PdGe (P63/mmc), started as NiAs type / PET-OMat-S (machine-learned potential) / energy relative to the Pnma structure 73.83 meV/atom